Computed values

r2SCAN-D4/SMD//B3LYP-D4 with 12 explicit outer waters predicts that the dissociation of [Cu(C$_{6}$H$_{5}$N$_{3}$)(H$_{2}$O)$_{2}$]⁺ into [Cu(C$_{6}$H$_{4}$N$_{3}$)(H$_{2}$O)], H$_{2}$O and H⁺ in water (ligand, in any protonation state: benzotriazole) (remark: the same calculation in ωB97M-V/SMD missed its lab check; the method's mean absolute error on like measurements is 2.6 log units) has a pK_a at 25 °C of 2.2.
PBE0-D3(BJ)/SMD//B3LYP-D4 with 12 explicit outer waters predicts that the loss of H⁺ and H$_{2}$O from the neutral complex [MnCl$_{2}$(H$_{2}$O)$_{4}$] to form [MnCl$_{2}$(OH)(H$_{2}$O)$_{2}$]⁻ in water (remark: the same calculation in ωB97M-V/SMD missed its lab check; the method's mean absolute error on like measurements is 2.2 log units) has a pK_a at 25 °C of 10.3.
ωB97M-V/SMD//B3LYP-D4 with 12 explicit outer waters plus a DLPNO-CCSD(T) correction found without them gives the aqueous equilibrium [Ti(H2O)7]⁴⁺ ⇌ [Ti(OH)(H2O)5]³⁺ + H2O + H⁺ (remark: the same calculation in ωB97M-V/SMD missed its lab check; the method's mean absolute error on like measurements is 1.9 log units) a pK_a at 25 °C of -19.5.
LC-ωPBE-D3(BJ)/SMD//B3LYP-D4 with no outer waters and a literature proton hydration energy gives [Fe(C$_{3}$H$_{4}$N$_{2}$)(H$_{2}$O)$_{5}$]³⁺(aq) ⇌ [Fe(C$_{3}$H$_{4}$N$_{2}$)(OH)(H$_{2}$O)$_{4}$]²⁺(aq) + H⁺(aq) (ligand, in any protonation state: pyrazole) (remark: the same calculation in ωB97M-V/SMD missed its lab check; the method's mean absolute error on like measurements is 4.1 log units) a pK_a at 25 °C of -5.7.
r2SCAN-D4/SMD//B3LYP-D4 with no outer waters and a literature proton hydration energy predicts that the loss of H⁺ and H$_{2}$O from the neutral complex [Sb(H$_{2}$PO$_{4}$)(OH)$_{2}$(H$_{2}$O)$_{2}$] to form [Sb(HPO$_{4}$)(OH)$_{2}$(H$_{2}$O)]⁻ in water (ligand, in any protonation state: phosphate) (remark: the same calculation in ωB97M-V/SMD missed its lab check; the method's mean absolute error on like measurements is 4.0 log units) has a pK_a at 25 °C of 3.9.
LC-ωPBE-D3(BJ)/SMD//B3LYP-D4 with no outer waters and a literature proton hydration energy gives the addition of H$_{2}$O to aqueous [OsO$_{4}$] with loss of H⁺ to form [OsO$_{4}$(OH)]⁻ (remark: the same calculation in ωB97M-V/SMD missed its lab check; the method's mean absolute error on like measurements is 4.1 log units) a pK_a at 25 °C of 20.1.
r2SCAN-D4/SMD//B3LYP-D4 with 12 explicit outer waters predicts that the aqueous equilibrium [Ga(C2H8N2)(H2O)4]³⁺ ⇌ [Ga(C2H8N2)(OH)(H2O)3]²⁺ + H⁺ (ligand, in any protonation state: ethylenediamine) (remark: the same calculation in ωB97M-V/SMD missed its lab check; the method's mean absolute error on like measurements is 2.6 log units) has a pK_a at 25 °C of 2.8.
ωB97M-V/C-PCM//B3LYP-D4 with no outer waters and a literature proton hydration energy gives the deprotonation of [Ni(NH$_{2}$OH)(H$_{2}$O)$_{5}$]²⁺ in water to give [Ni(NH$_{2}$O)(H$_{2}$O)$_{5}$]⁺ and H⁺ (ligand, in any protonation state: hydroxylamine) (remark: the same calculation in ωB97M-V/SMD missed its lab check) a pK_a at 25 °C of 8.4.
r2SCAN-D4/SMD//B3LYP-D4 with no outer waters and a literature proton hydration energy gives the aqueous equilibrium [TeOF5]⁻ + H2O ⇌ [TeOF5(OH)]²⁻ + H⁺ (remark: the same calculation in ωB97M-V/SMD missed its lab check; the method's mean absolute error on like measurements is 4.0 log units) a pK_a at 25 °C of 15.9.
r2SCAN-D4/SMD//B3LYP-D4 with 12 explicit outer waters predicts that [Al(H$_{2}$O)$_{6}$]³⁺(aq) ⇌ [Al(OH)(H$_{2}$O)$_{5}$]²⁺(aq) + H⁺(aq) (remark: the same calculation in ωB97M-V/SMD missed its lab check; the method's mean absolute error on like measurements is 2.6 log units) has a pK_a at 25 °C of 1.9.
r2SCAN-D4/SMD//B3LYP-D4 with no outer waters and a literature proton hydration energy predicts that [Fe(NH$_{3}$)(H$_{2}$O)$_{5}$]³⁺(aq) ⇌ [Fe(NH$_{3}$)(OH)(H$_{2}$O)$_{4}$]²⁺(aq) + H⁺(aq) (remark: the same calculation in ωB97M-V/SMD missed its lab check; the method's mean absolute error on like measurements is 4.0 log units) has a pK_a at 25 °C of -7.3.
ωB97M-V/C-PCM//B3LYP-D4 with no outer waters and a literature proton hydration energy gives [Ir(NH$_{3}$)(H$_{2}$O)$_{5}$]³⁺(aq) ⇌ [Ir(NH$_{3}$)(OH)(H$_{2}$O)$_{4}$]²⁺(aq) + H⁺(aq) (remark: the same calculation in ωB97M-V/SMD missed its lab check) a pK_a at 25 °C of -9.5.